With r2SCAN, we obtain for HoFeC2 (Amm2) a mean Bader basin volume (Ho) of 14.2 Å³, a mean Bader basin volume (Fe) of 12.1 Å³ and a mean Bader basin volume (C) of 11.0 Å³.

With r2SCAN, we obtain for CaCr6Ge6 (Amm2) a mean Bader basin volume (Ca) of 12.6 Å³, a mean Bader basin volume (Cr) of 12.4 Å³ and a mean Bader basin volume (Ge) of 20.2 Å³.

Calculations on Ni6SnSb (Pmm2) with r2SCAN yield a mean Bader basin volume (Ni) of 11.4 Å³, a mean Bader basin volume (Sn) of 15.1 Å³ and a mean Bader basin volume (Sb) of 16.4 Å³.

With r2SCAN, we obtain for Sc2HfRh3Si3 (Amm2) a mean Bader basin volume (Sc) of 10.3 Å³, a mean Bader basin volume (Hf) of 13.4 Å³, a mean Bader basin volume (Rh) of 19.2 Å³ and a mean Bader basin volume (Si) of 16.4 Å³.

Calculations on Rb2MnHf2Se6 (C2/m) with r²SCAN+rVV10 yield a mean Bader basin volume (Rb) of 28.3 Å³, a mean Bader basin volume (Mn) of 12.6 Å³, a mean Bader basin volume (Hf) of 13.2 Å³ and a mean Bader basin volume (Se) of 34.6 Å³.

Calculations on PtSnSe4 (C2/m) with r²SCAN+rVV10 yield a mean Bader basin volume (Pt) of 17.7 Å³, a mean Bader basin volume (Sn) of 16.7 Å³ and a mean Bader basin volume (Se) of 27.1 Å³.

With r2SCAN, we obtain for Mn2C (Pbcn) a mean Bader basin volume (Mn) of 10.7 Å³ and a mean Bader basin volume (C) of 10.1 Å³.

With r²SCAN+rVV10, we obtain for C6N2Se2S2Cl2 (P21/c) a mean Bader basin volume (C) of 8.5 Å³, a mean Bader basin volume (N) of 13.8 Å³, a mean Bader basin volume (Se) of 24.3 Å³, a mean Bader basin volume (S) of 24.3 Å³ and a mean Bader basin volume (Cl) of 26.1 Å³.

Calculations on Ca3Y5S8 (R-3m) with r2SCAN yield a mean Bader basin volume (Ca) of 12.9 Å³, a mean Bader basin volume (Y) of 15.4 Å³ and a mean Bader basin volume (S) of 28.8 Å³.

With r²SCAN+rVV10, we obtain for La6GeP2Te3 (C2/m) a mean Bader basin volume (La) of 23.7 Å³, a mean Bader basin volume (Ge) of 36.6 Å³, a mean Bader basin volume (P) of 33.9 Å³ and a mean Bader basin volume (Te) of 42.3 Å³.

Calculations on Ba2AlUS6 (Fm-3m) with r2SCAN yield a mean Bader basin volume (Ba) of 27.2 Å³, a mean Bader basin volume (Al) of 4.5 Å³, a mean Bader basin volume (U) of 17.5 Å³ and a mean Bader basin volume (S) of 28.1 Å³.

With r2SCAN, we obtain for PtSi (I4/mcm) a mean Bader basin volume (Pt) of 27.5 Å³ and a mean Bader basin volume (Si) of 10.3 Å³.

Calculations on NdCdGa (P-62m) with r2SCAN yield a mean Bader basin volume (Nd) of 22.1 Å³, a mean Bader basin volume (Cd) of 23.9 Å³ and a mean Bader basin volume (Ga) of 24.8 Å³.

Calculations on NbNi3Ga2 (P4/mmm) with r2SCAN yield a mean Bader basin volume (Nb) of 14.4 Å³, a mean Bader basin volume (Ni) of 12.6 Å³ and a mean Bader basin volume (Ga) of 11.7 Å³.

Calculations on La2ZnAl7 (P-4m2) with r2SCAN yield a mean Bader basin volume (La) of 23.9 Å³, a mean Bader basin volume (Zn) of 21.4 Å³ and a mean Bader basin volume (Al) of 19.8 Å³.

Calculations on CoIr2Ge4 (C2/m) with r2SCAN yield a mean Bader basin volume (Co) of 11.9 Å³, a mean Bader basin volume (Ir) of 19.6 Å³ and a mean Bader basin volume (Ge) of 15.8 Å³.

With r2SCAN, we obtain for Sr3Zn8Al3 (Immm) a mean Bader basin volume (Sr) of 18.7 Å³, a mean Bader basin volume (Zn) of 21.5 Å³ and a mean Bader basin volume (Al) of 18.4 Å³.

With r²SCAN+rVV10, we obtain for C6H11Cl13N2Zn6 (C2) a mean Bader basin volume (N) of 11.5 Å³, a mean Bader basin volume (H) of 6.7 Å³, a mean Bader basin volume (Zn) of 11.8 Å³, a mean Bader basin volume (C) of 9.8 Å³ and a mean Bader basin volume (Cl) of 30.7 Å³.

With r2SCAN, we obtain for AcMo2O7F (P2/c) a mean Bader basin volume (Ac) of 22.5 Å³, a mean Bader basin volume (Mo) of 9.9 Å³, a mean Bader basin volume (O) of 17.0 Å³ and a mean Bader basin volume (F) of 19.2 Å³.

With r2SCAN, we obtain for CaAl3Ge (I4mm) a mean Bader basin volume (Ca) of 14.9 Å³, a mean Bader basin volume (Al) of 17.6 Å³ and a mean Bader basin volume (Ge) of 34.4 Å³.

With r2SCAN, we obtain for Ba2RhPt3Sn4 (P-4m2) a mean Bader basin volume (Ba) of 25.3 Å³, a mean Bader basin volume (Rh) of 22.7 Å³, a mean Bader basin volume (Pt) of 27.1 Å³ and a mean Bader basin volume (Sn) of 21.4 Å³.

Calculations on LaPd7Cu5 (Imm2) with r2SCAN yield a mean Bader basin volume (La) of 19.2 Å³, a mean Bader basin volume (Pd) of 16.6 Å³ and a mean Bader basin volume (Cu) of 11.7 Å³.

With r2SCAN, we obtain for ScZr3Zn4 (P4/mmm) a mean Bader basin volume (Sc) of 12.1 Å³, a mean Bader basin volume (Zr) of 17.1 Å³ and a mean Bader basin volume (Zn) of 20.9 Å³.

Calculations on α-Li5AlO4 with r2SCAN yield a mean Bader basin volume (Li) of 3.0 Å³, a mean Bader basin volume (Al) of 3.5 Å³ and a mean Bader basin volume (O) of 18.2 Å³.

Calculations on NaAg2Be2F7 (R32) with r2SCAN yield a mean Bader basin volume (Na) of 8.4 Å³, a mean Bader basin volume (Ag) of 17.1 Å³, a mean Bader basin volume (Be) of 1.3 Å³ and a mean Bader basin volume (F) of 14.6 Å³.

With r2SCAN, we obtain for MoRh4Pt4 (P1) a mean Bader basin volume (Mo) of 12.1 Å³, a mean Bader basin volume (Rh) of 13.8 Å³ and a mean Bader basin volume (Pt) of 15.9 Å³.

With r2SCAN, we obtain for BaMg4Au4 (P42/nmc) a mean Bader basin volume (Ba) of 28.8 Å³, a mean Bader basin volume (Mg) of 7.1 Å³ and a mean Bader basin volume (Au) of 37.8 Å³.

With r2SCAN, we obtain for LiEuP4O12 (C2/c) a mean Bader basin volume (Li) of 3.1 Å³, a mean Bader basin volume (Eu) of 14.9 Å³, a mean Bader basin volume (P) of 2.8 Å³ and a mean Bader basin volume (O) of 16.1 Å³.

With r²SCAN+rVV10, we obtain for TlPHSe3 (C2/m) a mean Bader basin volume (Tl) of 31.5 Å³, a mean Bader basin volume (P) of 14.8 Å³, a mean Bader basin volume (H) of 4.9 Å³ and a mean Bader basin volume (Se) of 31.6 Å³.

Calculations on C16H12FeN8 (C2/c) with r²SCAN+rVV10 yield a mean Bader basin volume (Fe) of 7.8 Å³, a mean Bader basin volume (C) of 9.6 Å³, a mean Bader basin volume (N) of 16.2 Å³ and a mean Bader basin volume (H) of 6.5 Å³.

Calculations on La4Pt5Au2 (P2/m) with r2SCAN yield a mean Bader basin volume (La) of 20.7 Å³, a mean Bader basin volume (Pt) of 24.8 Å³ and a mean Bader basin volume (Au) of 25.3 Å³.

Calculations on NiCu6Zn12 (R-3) with r2SCAN yield a mean Bader basin volume (Ni) of 11.7 Å³, a mean Bader basin volume (Cu) of 12.7 Å³ and a mean Bader basin volume (Zn) of 13.3 Å³.